DFT results

SeF in P1, triclinic
functional: r²SCAN+rVV10
Se 4p orbital occupancy per atom: 3.2
centre of gravity of the occupied Se 4p states with respect to the top of the valence band: -3.30 eV
F 2p orbital occupancy per atom: 5.4
centre of gravity of the occupied F 2p states with respect to the top of the valence band: -4.06 eV

PrRu2Ge2 in I4/mmm, tetragonal
functional: r2SCAN
Pr 5d orbital occupancy per atom: 2.0
occupied Pr 5d band centre relative to E_F: -2.54 eV
Ru 4d orbital occupancy per atom: 7.5
occupied Ru 4d band centre relative to E_F: -2.19 eV
Ge 4s orbital occupancy per atom: 1.3
occupied Ge 4s band centre relative to E_F: -9.18 eV

MgPd8Zn2 in C2/m, monoclinic
functional: r2SCAN
Pd 4d orbital occupancy per atom: 9.5
occupied Pd 4d band centre relative to E_F: -2.55 eV
Zn 3d orbital occupancy per atom: 10
occupied Zn 3d band centre relative to E_F: -7.04 eV

La2Pt3AlSi4 in P-4m2
functional: r2SCAN
Al 3p orbital occupancy per atom: 2.1
occupied Al 3p band centre relative to E_F: -4.54 eV
Si 3p orbital occupancy per atom: 2.8
occupied Si 3p band centre relative to E_F: -3.86 eV

RbTl2ScBr6 in R-3, rhombohedral
functional: r²SCAN+rVV10
Rb 4p orbital occupancy per atom: 6.0
centre of gravity of the occupied Rb 4p states with respect to the top of the valence band: -9.37 eV
Tl 6s orbital occupancy per atom: 2.0
centre of gravity of the occupied Tl 6s states with respect to the top of the valence band: -3.32 eV
Tl 6p orbital occupancy per atom: 0.8
Sc 3d orbital occupancy per atom: 1.5

Ti13In3 in Amm2, orthorhombic
functional: r2SCAN
Ti 3d orbital occupancy per atom: 2.9
occupied Ti 3d band centre relative to E_F: -1.10 eV
In 5s orbital occupancy per atom: 1.2
occupied In 5s band centre relative to E_F: -6.10 eV
In 5p orbital occupancy per atom: 2.7
occupied In 5p band centre relative to E_F: -2.57 eV

C9H12N2O7S in P-1, triclinic
functional: r²SCAN+rVV10
N 2p orbital occupancy per atom: 4.0
centre of gravity of the occupied N 2p states with respect to the top of the valence band: -6.38 eV
S 3p orbital occupancy per atom: 1.5
centre of gravity of the occupied S 3p states with respect to the top of the valence band: -6.90 eV

AsSO5 in P-1, triclinic
functional: r2SCAN
O 2p orbital occupancy per atom: 4.8
centre of gravity of the occupied O 2p states with respect to the top of the valence band: -3.95 eV

LaCu2Sn2 in P2_1/m, monoclinic
functional: r2SCAN
Sn 5s orbital occupancy per atom: 1.4
occupied Sn 5s band centre relative to E_F: -7.58 eV
Sn 5p orbital occupancy per atom: 3.0
occupied Sn 5p band centre relative to E_F: -2.84 eV

CaMg2Pd9 in P4/mmm
functional: r2SCAN
Pd 4d orbital occupancy per atom: 9.5
occupied Pd 4d band centre relative to E_F: -2.46 eV

KSmF4 in Pnma
functional: r2SCAN
K 3p orbital occupancy per atom: 6.0
centre of gravity of the occupied K 3p states with respect to the top of the valence band: -9.16 eV
Sm 5d orbital occupancy per atom: 1.0
centre of gravity of the occupied Sm 5d states with respect to the top of the valence band: -2.16 eV
F 2p orbital occupancy per atom: 5.6
centre of gravity of the occupied F 2p states with respect to the top of the valence band: -1.21 eV

La6IrPd3 in P2_1/c, monoclinic
functional: r2SCAN
Pd 4d orbital occupancy per atom: 9.2
occupied Pd 4d band centre relative to E_F: -3.53 eV